DFT results

| Compound | Space group | System | Theory | Remark | Result |
|---|---|---|---|---|---|
| cubic ZnS (F-43m) containing 8.0×10²⁰ cm⁻³ substitutional Al on Zn sites (3.12% site fraction) | - | periodic charge-neutral doping, pristine r2SCAN lattice constants, SOC not included | DFT-r2SCAN | the same calculation in HSE06 missed its lab check | Burstein–Moss shift ΔEBM (undoped host, rigid bands, same electron concentration) 1.116 eV; Drude effective mass of the dopant-free host with as many conduction electrons, modelled with rigid bands 0.455 m₀; unscreened ħω_p (undoped host, rigid bands, same electron concentration) 1.56 eV |
| polar orthorhombic HfO2 | Pca2_1 | W atom occupying a Hf lattice site (W_{Hf}), overall spin moment 2 μB when the defect charge is 0, 3 μB when it is -1 | DD-r2SCAN | from an extrapolated curve; such barriers missed their lab check, and real ones can be far lower | classical thermal barrier for electron capture from the 1D configuration-coordinate model, starting charge state 0 0.02 eV |
| Ru(10-11) with one Ru atom 2.3 Å below the surface replaced by Rh | - | - | RPBE on rescaled rev-vdW-DF2 geometries | the same calculation in rev-vdW-DF2 missed its lab check on pure metals | formation energy of substitutional Rh on the Ru site (referenced to the elemental solids) 0.15 eV; energy change on moving the impurity to this site from an equivalent site 4.4 Å below the surface 0.17 eV |
| a-Al2O3/a-In3GaZn2O8 stack | - | Al atom (bonded to 3 O at 1.75 to 1.81 Å and 1 In at 2.89 Å; 1.6 Å from the defect's centre; 0.3 Å into the amorphous Al2O3 from the interface) at an O vacancy (charge 0; 0.6 Å into the amorphous In3GaZn2O8 from the interface) in a stack | PBEsol ΔSCF on HSE06 geometries | atoms' shifts narrowly missed their lab check; one small model of the interface; the frozen core made Al's shifts 12% off in test molecules | ΔEB(Al 2p) relative to the same atom in the defect-free system -0.19 eV; initial-state contribution to the Al 2p core-level shift relative to the same atom without the defect 0.66 eV; Al 2p chemical shift due to final-state effects, relative to the same atom in the defect-free system -0.85 eV |
| tetragonal Ti2N | P4_2/mnm | Zn solute, chemical potentials bounded by the elemental phases or spontaneous vacancy formation, competing compounds not considered | PBEsol on r2SCAN geometries | the same calculation in r2SCAN missed its lab check | activation energy for Ti-vacancy-mediated diffusion at equilibrium under Ti-rich conditions, referenced to the most stable site 6.07 eV; equilibrium activation energy for diffusion by the Ti vacancy mechanism, relative to its most stable site (N-rich limit) 3.83 eV |
| WC | P-6m2 | dissolved Cd, rich limits set by the pure elements or spontaneous vacancies, ignoring other compounds | optB86b-vdW on r2SCAN geometries | the same calculation in r2SCAN missed its lab check; this route is in doubt | equilibrium activation energy for diffusion by the C vacancy mechanism, relative to its most stable site (W-rich limit) 8.95 eV; activation energy for C-vacancy-mediated diffusion at equilibrium under C-rich conditions, referenced to the most stable site 10.42 eV |
| Al vacancy near the interface of SiO2 on polar Al0.25Ga0.75N surfaces | - | 0.6 Å into the Al0.25Ga0.75N from interface 1, the metal face, (0001), of Al0.25Ga0.75N against SiO2, at a site bonded to 3 N + 1 O | DFT-HSE06 | one site in one model; the defect moves or rebonds away from this site | net spin polarization N↑ − N↓ in charge state +4 1 μ_B; minimum N–N distance across the vacancy (q = +4) 1.09 Å; Hirshfeld spin on the main spin-bearing atom, N, q = +4 0.76 μ_B |
| freestanding (001)-oriented brookite (Pbca) TiO2 film 6 cation layers thick | - | top and bottom surfaces each with 1 × (3 O removed, 2 N put in their place) per 50 Å² in-plane cell, indices in the 9.2 × 5.4 × 5.1 Å basis | one-shot HSE06 on r2SCAN+rVV10 orbitals and geometries | not checked against measurements; one-shot gaps come out too wide in this compound; the k-mesh can miss a band edge | χ (bulk CBM, two-surface average) 3.85 eV |
| interstitial O2 molecule in a-InGaZnO of composition In:Ga:Zn = 3:1:2 | - | site bordering a void, where at charge 0 it is a triplet O2 molecule with two O–Zn bonds, 2.27 Å and 2.13 Å | HSE06 (relaxed in HSE06) | a learned potential made the glass; not checked against measurements, and a related check on crystals missed; one site in one model; includes a lasting rearrangement of the glass | Ec − ε(-/2-) 0.29 eV |
| NaCl-type Zn0.67Mg0.33O with In on 12.5% of cation sites, compensated by 6.25% cation-site vacancies | - | zero external stress, random alloy modelled by one Zn23Mg16In6O48 SQS | r2SCAN+rVV10 | not checked against measurements | cell parameter a 4.290 Å |
| gas-phase formation of MoO2ClF and SiCl3F from MoO2F2 and SiCl4 via ligand exchange | - | - | ωB97X-D3(BJ) | - | entropy of reaction at 298 K and 1 bar 17.4 J/(mol K); ΔZPE_rxn 0.9 kJ/mol |
| Ge(100)-(2×1), with one H on each dimer atom | - | reaction Ge-H* + SiH(NMe2)3 → Ge-SiH(NMe2)2* + HNMe2 (ligand exchange on a hydrogen-ended surface), 1.28 nm² cell | ωB97M-V//r2SCAN+rVV10 | not checked against measurements; includes a rearrangement after desorption | overall energy barrier including desorption (largest rise from any state to a later one) 0.91 eV |
| gaseous Ni(NH2NH)(dmap) | - | dmap: 1-dimethylamino-2-propoxide | ωB97X-V | - | dipole moment μ 3.07 D |
| amorphous oxide with a metal composition of In:Ga:Zn = 3:2:1 | - | In atom (neighbours O at 2.05, 2.06, 2.15, 2.18 and 2.28 Å; nearest metal Ga at 2.86 Å; 2.43 Å from the defect) at an O vacancy (charge +2; the missing O was bonded to 4 In; nearest metals In at 2.3 Å, In at 2.4 Å, In at 2.6 Å, In at 2.7 Å and Ga at 3.3 Å) | HSE06 on r2SCAN geometries | such values missed their lab check, which had only other elements; a learned potential made the glass; the structure isn't a minimum in HSE06 | ¹¹⁵In quadrupolar coupling constant C_Q 276 MHz; η (EFG) 0.75 |
| amorphous In-Zn oxide (In:Zn = 1:1) | - | Zn atom (bonded to 4 O; 3.96 Å from the defect) at an O vacancy holding one H (charge +1; as H on metal; the missing O was bonded to 1 In and 2 Zn; nearest metals Zn at 1.8 Å, Zn at 1.9 Å, In at 2.4 Å, In at 3.4 Å and Zn at 3.5 Å) | DFT-r2SCAN | not checked against measurements; a learned potential made the glass; without the cell's charged background, about 0.2 eV higher per unit of positive charge; with the core hole its sign may differ | initial-state Zn 1s core-level binding energy shift relative to the Zn average in the defect-free film -0.36 eV; initial-state Zn 1s core-level binding energy shift relative to the same atom in the defect-free structure 0.09 eV |
| clean Cu(111) | - | surface Cu atom (bonded to 9 Cu, and to Ti of the adsorbate; level with the adsorbate-free surface's top heavy atom; Cu-Cu 2.46 to 2.54 Å, Cu-adsorbate Ti 2.61 Å; one of 2 alike) beside the adsorbed product of the step Ti(NMe2)3* → Ti(NMe2)2* + NMe2* (earlier: Ti(NMe2)4 dissociates at its bond to NMe2), adsorption density 1.14 nm⁻² | r2SCAN ΔSCF on r2SCAN+rVV10 geometries | its lab check passed, but had no case like this; the product may have lower forms | binding energy of the Cu 2p3/2 photoemission line (zero at the Fermi level, calibrated using one measured line) 932.81 eV; XPS chemical shift of Cu 2p3/2 from the substrate component 0.00 eV; Cu 2p3/2 CLS in the initial-state approximation, relative to the substrate peak 0.14 eV; final-state term of ΔEB(Cu 2p3/2) relative to the substrate peak -0.14 eV |